Calculated properties

Crystal  Symmetry  Theory  Result
LaPtAl4Ge2 (lanthanum platinum aluminum germanide)  R-3m  DFT-r2SCAN  nearest neighbours (Pt–Al) 2.52 Å; nearest neighbours (Al–Ge) 2.60 Å; nearest neighbours (La–Ge) 3.09 Å
Ra2Pt3O8 (radium platinum oxide)  C2/m  DFT-r2SCAN  nearest neighbours (Pt–O) 2.01 Å; nearest neighbours (Ra–O) 2.57 Å
RbKAuP (rubidium potassium gold phosphide)  P21/m  r2SCAN+rVV10  nearest neighbours (Au–P) 2.40 Å; nearest neighbours (K–P) 3.30 Å; nearest neighbours (Rb–K) 3.40 Å
Cs3Pr(PO4)2  P-3m1  DFT-r2SCAN  nearest neighbours (P–O) 1.52 Å; nearest neighbours (Pr–O) 2.38 Å; nearest neighbours (Cs–O) 2.91 Å
MnTiVSe4 (manganese titanium vanadium selenide)  Cm  DFT-r2SCAN  nearest neighbours (Ti–Se) 2.46 Å; nearest neighbours (V–Se) 2.55 Å; nearest neighbours (Mn–Se) 2.62 Å
ZrRhBi  F-43m  DFT-r2SCAN  nearest neighbours (Rh–Bi) 2.77 Å; nearest neighbours (Zr–Rh) 2.77 Å
CeGaSn2Cl8 (cerium gallium tin chloride)  P-1  r2SCAN+U  nearest neighbours (Sn–Cl) 2.54 Å; nearest neighbours (Ce–Cl) 2.77 Å; nearest neighbours (Ga–Cl) 2.96 Å
KTlWF6 (potassium thallium tungsten fluoride)  P-31c  r2SCAN+U  nearest neighbours (W–F) 1.98 Å; nearest neighbours (K–F) 2.67 Å; nearest neighbours (Tl–F) 2.79 Å
Ca2(O2)F2  C2/m  DFT-r2SCAN  nearest neighbours (O–O) 1.48 Å; nearest neighbours (Ca–F) 2.36 Å
Tl2CaBr4  Pbam  r2SCAN+rVV10  nearest neighbours (Ca–Br) 2.85 Å; nearest neighbours (Tl–Br) 3.25 Å
tolovkite (IrSbS)  -  DFT-r2SCAN  nearest neighbours (Ir–S) 2.47 Å; nearest neighbours (Sb–S) 2.51 Å
SrGa2Te4 (strontium gallium telluride)  I422  r2SCAN+rVV10  nearest neighbours (Ga–Te) 2.64 Å; nearest neighbours (Sr–Te) 3.48 Å
NbPd14Sb (niobium palladium antimonide)  P4/mmm  DFT-r2SCAN  nearest neighbours (Nb–Pd) 2.74 Å; nearest neighbours (Pd–Pd) 2.76 Å; nearest neighbours (Pd–Sb) 2.77 Å
intermetallic BaSr2Ag6  P6/mmm  DFT-r2SCAN  nearest neighbours (Ag–Ag) 2.73 Å; nearest neighbours (Sr–Ag) 3.46 Å; nearest neighbours (Ba–Ag) 3.48 Å
Sr10N5Br4Cl  R-3m  DFT-r2SCAN  nearest neighbours (Sr–N) 2.63 Å; nearest neighbours (Sr–Cl) 3.13 Å; nearest neighbours (Sr–Br) 3.25 Å
Rh4In3Al  P4/mmm  DFT-r2SCAN  nearest neighbours (Rh–Al) 2.61 Å; nearest neighbours (Rh–In) 2.75 Å
C13H12F2N2O4  Pc  r2SCAN+rVV10  nearest neighbours (C–C) 1.38 Å
Ag(NO3)2  P21/c  r2SCAN+rVV10  nearest neighbours (N–O) 1.21 Å; nearest neighbours (Ag–O) 2.18 Å
C13H9Cu2IN4  P21/m  r2SCAN+rVV10  nearest neighbours (C–H) 1.08 Å; nearest neighbours (C–N) 1.34 Å; nearest neighbours (N–N) 1.36 Å; nearest neighbours (C–C) 1.39 Å; nearest neighbours (Cu–N) 1.89 Å; nearest neighbours (Cu–I) 2.74 Å
K2BiGaI6 (potassium bismuth gallium iodide)  R3  r2SCAN+rVV10  nearest neighbours (Bi–I) 3.07 Å; nearest neighbours (Ga–I) 3.11 Å; nearest neighbours (K–I) 3.50 Å
Rb2TlCu2F7 (rubidium thallium copper fluoride)  I4/mmm  DFT-r2SCAN  nearest neighbours (Cu–F) 1.92 Å; nearest neighbours (Rb–F) 2.82 Å; nearest neighbours (Tl–F) 2.88 Å
LaAuO (lanthanum gold oxide)  R-3m  DFT-r2SCAN  nearest neighbours (La–O) 2.40 Å; nearest neighbours (Au–Au) 2.78 Å
AlSn4S6  Cc  r2SCAN+rVV10  nearest neighbours (Al–S) 2.25 Å; nearest neighbours (Sn–S) 2.48 Å
CsKI2  R-3m  r2SCAN+rVV10  nearest neighbours (K–I) 3.54 Å; nearest neighbours (Cs–I) 3.80 Å